DFT results

| compound | space group | system | functional | remark | result |
|---|---|---|---|---|---|
| surface reaction NH2* + O* ⟶ NH* + OH* on the Ni(111) slab | - | - | r2SCAN+rVV10//rev-vdW-DF2 | the same calculation in rev-vdW-DF2 missed its lab check | transition-state energy relative to the separately adsorbed reactants 0.85 eV |
| 4-atom bismuth cluster on the (100) surface of copper | - | lowest form found, unreacted with the surface | r2SCAN+rVV10 | this method missed its lab check | energy gain per atom on clustering of isolated adatoms (positive if clustering is favorable) 0.11 eV; energy required to detach a single atom from the cluster onto the bare surface as an isolated adatom 0.22 eV; average energy per atom needed to remove all atoms of the cluster from the surface to vacuum as free atoms 3.50 eV; ΔE of fission into supported clusters of size 2 and 2 0.07 eV |
| imidazole adsorbed on α-cristobalite SiO2(101) with 2.4 OSiMe3 and 2.4 OH per nm² | - | coverage 0.61 per nm², intact | r2SCAN+rVV10 | one of several forms of this termination | E_def,surf 0.25 eV; energy cost of distorting the adsorbate from its free geometry to its adsorbed geometry 0.01 eV; interaction energy between the deformed adsorbate and the deformed surface -1.13 eV; change in nonlocal dispersion energy on adsorption -0.33 eV |
| amorphous phase of In-Ga-Zn-O with 1:1:4 cation stoichiometry | - | Ga atom (bonded to 4 O; 3.79 Å from the defect) at interstitial H (charge -1; as H on metal; nearest metals Zn at 1.7 Å, Zn at 1.8 Å, Zn at 2.4 Å, Zn at 2.6 Å and Zn at 2.6 Å) | r2SCAN meta-GGA | not checked against measurements; a learned potential made the glass; usually not the lowest form at this charge; without the cell's charged background, about 0.2 eV higher per unit of positive charge; with the core hole its sign may differ | initial-state Ga 1s core-level binding energy shift relative to the Ga average in the defect-free film 0.18 eV; ΔE_B(Ga 1s, initial state) with respect to the same site in the defect-free cell 0.08 eV |
| Mo(NMe2)4 adsorbed on hydroxylated monoclinic ZrO2(-111), with 4.5 bridging OH per nm² | - | coverage 0.75 per nm², intact | HSE06-D3//r2SCAN+rVV10 | not checked against measurements; at best metastable, as a reacted form is lower in r2SCAN+rVV10; a bond of the surface opens | E_ads (negative for stable adsorption) -1.66 eV |
| amorphous InGaZnO4 | - | In atom (bonded to 6 O; 3.30 Å from the defect) at interstitial H (charge -1; as H on metal; nearest metals Zn at 1.7 Å, Ga at 1.9 Å, In at 3.0 Å, In at 3.3 Å and Zn at 3.4 Å) | r2SCAN meta-GGA | such values missed their lab check, which had only other elements; a learned potential made the glass; usually not the lowest form at this charge | quadrupole coupling constant C_Q of ¹¹⁵In -203 MHz; quadrupolar asymmetry 0.14 |
| Ti_6 on single-layer WSe2 | - | - | r2SCAN+rVV10 | this method missed its lab check; reactions weren't searched for, so a lower one may exist | energy of a surface-bond-breaking form relative to the ground-state intact form -1.69 eV |
| near-interfacial V_O in an amorphous Al2O3/SiO2 bilayer, both layers amorphous | - | 3.7 Å into the amorphous Al2O3 from interface 1, at a site bonded to 3 Al | TASK | one site in one model; includes a wider rearrangement of the stack; not converged with the cell's size; a lower structure may be missing; the same calculation in HSE06 missed its lab check | +2/0 trap level above the valence band edge of amorphous Al2O3 3.03 eV |
| bare α-Al2O3(0001) | - | ordered monolayer of the sulfonic acid C8H18O3S (R-SO3H → RSO3* + H*, R = octyl, H* on a surface anion), 5.11 molecules per nm², 1 per cell | r2SCAN+rVV10 on rev-vdW-DF2 geometries | this kind of calculation missed its lab check; such changes were mostly too negative | vacuum level shift ΔE_vac on coating, excluding band bending -2.05 eV |
| TiN | Fm-3m | Zn migration by the interstitial mechanism | PBEsol on r2SCAN geometries | not checked against measurements | activation energy for migration in three dimensions 1.35 eV; highest saddle-point energy along the Zn diffusion path relative to bulk Zn 10.55 eV |
| gas-phase reaction La(NEt2)3 → La(NEt2)2 + NEt2 | - | - | a collision-limit estimate on CCSD(T)//PBE0-D3(BJ) | not checked against measurements | upper-limit estimate of log10(k_∞ / s⁻¹) at T = 200 °C -17.1; upper-limit estimate of log10(k_∞ / s⁻¹) at T = 300 °C -10.6; upper-limit estimate of log10(k_∞ / s⁻¹) at T = 400 °C -6.0 |
| intermediate in the gas-phase ligand-exchange reaction TiF4 + Al(CH3)3 → Ti(CH3)F3 + Al(CH3)2F | - | singlet, with both the old and the new bonds | ωB97X-D3(BJ) | - | d(Al–F) for the bond formed by the reaction 1.77 Å; Al–F Mayer BO (bond made in the reaction) 0.63 |
| elemental silicon | - | Sn-H pair (Sn_Si–H_i), net spin 1 μB at charge 0 and 0 μB at charge -1 | DD-r2SCAN + one-dimensional multiphonon theory with HSE06 coupling | one charge is never the lowest (negative U); from an extrapolated curve; other routes probably dominate; such values missed their lab check badly, and real capture can be far faster | direct multiphonon hole capture cross-section at room temperature, charge state -1 1.2e-23 cm² |
| adsorbed (CH3)3CNH2 on Mo(321) | - | - | optB88-vdW//rev-vdW-DF2 | the same calculation in rev-vdW-DF2 missed its lab check | adsorption energy (negative values indicate binding) -1.59 eV; formation energy (gas-phase references: CH4, NH3, H2) 1.01 eV |
| CH2N(ads) → CH2(ads) + N(ads) on the Co(0001) surface | - | - | harmonic transition-state theory on optB88-vdW//rev-vdW-DF2 | the same calculation in rev-vdW-DF2 missed its lab check on barriers | log10 k_fwd (s⁻¹) at 200 °C -1.0; log10 k_fwd (s⁻¹) at 300 °C 1.4; log10 k_fwd (s⁻¹) at 400 °C 3.2; log10 k_b (s⁻¹ per site, unit coverages) at 300 °C 2.2 |
| the reaction cyclo[CH(SiCl)CHCHCHCH]* → cyclo[CH(Si)CHCHCHCH]* + Cl* on Ru/Si-terminated CsCl-type RuSi(110) | - | - | harmonic transition-state theory on r2SCAN+rVV10//rev-vdW-DF2 | the same calculation in rev-vdW-DF2 missed its lab check on barriers | log10 k_fwd (s⁻¹) at 200 °C -0.7; log10 k_fwd (s⁻¹) at 300 °C 1.6; log10 k_fwd (s⁻¹) at 400 °C 3.2; log10 k_b (s⁻¹ per site, unit coverages) at 300 °C 9.4 |
| near-interfacial V_O in an amorphous HfO2/In2O3 bilayer, both layers amorphous | - | 6.5 Å into the amorphous In2O3 from interface 1, total charge +2, reaction: H in the O vacancy + H on a nearby anion → the vacancy + H2 | r2SCAN + transition-state theory with a kT/h prefactor | one path at one site in one model; the products have a lower arrangement; not checked against measurements | log10 of the reverse-reaction rate per second with zero-point vibrational energy correction, 125 °C 7.5; log10 of the reverse-reaction rate per second with zero-point vibrational energy correction, 400 °C 9.9 |
| Hf(OEt)4 adsorbed on bare β-Mo2N(001) | - | coverage 0.69 per nm², intact | r2SCAN+rVV10 | the surface is metastable, as it has a lower form | E_def,surf 0.52 eV; energy cost of distorting the adsorbate from its free geometry to its adsorbed geometry 3.05 eV; interaction energy between the deformed adsorbate and the deformed surface -8.14 eV; change in nonlocal dispersion energy on adsorption -1.34 eV |
| gas-phase dissociative ionization e⁻ + SnMe3Cl → SnMe3⁺ + Cl + 2 e⁻ | - | - | B2GP-PLYP-D3(BJ)//ωB97X-D3(BJ) | not checked against measurements | thermodynamic energy threshold E_thr at 0 K 10.53 eV |
| reaction 2 Ni(acac)2(g) + SiCl4(g) + 16 H2(g) → Ni2Si(s) + 10 C2H4(g) + 4 HCl(g) + 8 H2O(g) | - | acac: acetylacetonate | CCSD(T) with measured sublimation enthalpies and rev-vdW-DF2's formation energy of the solid | - | change in enthalpy on reaction, ΔH, at 298 K 1.86 eV |
| CHC/t-MoSi2(112), Si-terminated surface | - | 1.24 nm² cell | optB88-vdW//rev-vdW-DF2 | not checked against measurements; the surface itself rearranges | E_f per adsorbate at 9.7 nm⁻² (average, referenced to CH4(g) and H2(g)) 3.20 eV; E_f per adsorbate at 12.1 nm⁻² (average, referenced to CH4(g) and H2(g)) 3.52 eV |
| an adlayer of CH3 on Rh(211) | - | 1.07 nm² cell | optB88-vdW//rev-vdW-DF2 | - | mean adsorption energy per adsorbate at 10.3 per nm² (negative values mean binding) -1.79 eV |
| β-trisilicon tetranitride | - | migration of the Ag interstitial, path: the lowest for long-range travel along one line, charge +1 | HSE06 hybrid DFT | not checked against measurements | diffusion energy barrier 0.07 eV; volume of migration, defined as +∂E_m/∂p 0.1 Å³; rate of change of the diffusion barrier with equibiaxial tensile strain in the (001) plane -7 meV/%; strain sensitivity of the diffusion (migration) barrier, ∂E_m/∂ε, uniaxial stress along [100], tension positive -2 meV/% |
| gaseous GaHMeCl⁻ | - | doublet, anion of: chlorohydrido(methyl)gallium | ωB97X-D3(BJ) | - | ZPE 1.149 eV; lowest harmonic vibrational frequency 107 cm⁻¹; highest ν_harm 3121 cm⁻¹ |
| equilibrium C3H5O3⁻(aq) ⇌ C3H4O3²⁻(aq) + H⁺(aq) | - | ligand, in any protonation state: L-lactate | r2SCAN-D4/SMD//B3LYP-D4 with no outer waters and a literature proton hydration energy | the same calculation in ωB97M-V/SMD missed its lab check; the method's mean absolute error on like measurements is 3.4 log units | acid dissociation constant (pKa) at 25 °C 27.8 |
| tungsten silicide | #139 | cleavage along the (112) plane, C11b structure, cut between atomic planes 0.67 Å apart, with Si outermost on both sides | PBEsol on rescaled r2SCAN geometries | not checked against measurements | relaxed W_sep (1×1 cell, total for the two surfaces) 5.53 J/m2; unrelaxed work of separation (both surfaces combined) 6.24 J/m2; maximum traction under rigid separation (estimated at the r2SCAN peak-traction opening) 46.3 GPa |
| antiparallel bilayer of GaSe-type AlS on H-MoTe2 sliding from AbA BaaB to AbA CbbC stacking | - | sites lettered from the bottom, anions in capitals, strained to a common lattice | HSE06-D3(BJ) on r2SCAN+rVV10 geometries | not checked against measurements | change in the electrostatic potential step (top vacuum minus bottom vacuum) 38.8 mV; switchable 2D polarization (half the absolute change in out-of-plane dipole moment per unit area) 0.172 pC/m |
| the gas-phase reaction Sc(acac)3 → Sc(acac)2 + acac | - | acac: acetylacetonate | PBE0-D3(BJ) | not checked against measurements | ΔH_rxn at 298 K 434.7 kJ/mol; reaction entropy change, ΔS_r, at 298 K and 1 bar 199 J/(mol K) |
| rutile germanium oxide | #136 | migration of the Al interstitial, path: the lowest for long-range travel along one line, charge +3 | r2SCAN meta-GGA | not checked against measurements | diffusion energy barrier 0.54 eV; volume of migration, defined as +∂E_m/∂p 1.9 Å³; rate of change of the diffusion barrier with equibiaxial tensile strain in the (001) plane -38 meV/%; strain sensitivity of the diffusion (migration) barrier, ∂E_m/∂ε, uniaxial stress along [100], tension positive -10 meV/% |
| zincblende Ge0.5Si0.5 | - | Au dopant on a Si site, ordered model, charge -1, no free-carrier scattering, 1e20 defects/cm³ | HSE06 (partly with r2SCAN force constants) + T-matrix and Boltzmann transport | the same calculation in r2SCAN missed its lab check on dopants that give free carriers; rough, as its electronic state depends on the k-points; the real, disordered material conducts heat much less well; the force constants are rough | lattice thermal conductivity κ_L at room temperature for a boundary mean free path of 20 nm 6.72 W m-1 K-1; lattice thermal conductivity κ_L at room temperature for a boundary mean free path of 100 nm 11.7 W m-1 K-1; lattice thermal conductivity κ_L at room temperature for a boundary mean free path of 1000 nm 16.4 W m-1 K-1 |
| ordered Ge0.25Si0.75 | #115 | Re dopant on a Ge site, an ordered alloy, in the growth that favours it most, with chemical potentials relative to the elements of -1.16 eV for Re and 0 eV for Ge | r2SCAN with HSE06 band edges | the defect may not keep this charge in a larger cell; not checked against measurements | formation energy at the VBM for charge state -2 5.93 eV |
| bare Ru(0001) surface | - | reaction Ru(EtCp)(dmpd) → C14H19Ru* + H* (by C-H scission; Ru(EtCp)(dmpd) = (2,4-dimethylpentadienyl)(ethylcyclopentadienyl)ruthenium) at a full inhibitor layer of bis(dimethylamino)dimethylsilane (bound by SiMe2(NMe2)2 → SiC6H17N2* + ½ H2; 1.9 per nm²), less one molecule per cell,, 1.57 nm² cell | optB88-vdW//r2SCAN+rVV10 | not checked against measurements; an unconfirmed saddle | E_TS relative to the separated reactants -0.60 eV; energy barrier with respect to the adsorbed state 0.79 eV; ΔE‡ shift of the TS level by the inhibitor (inhibited − uninhibited, best site on each) 0.45 eV |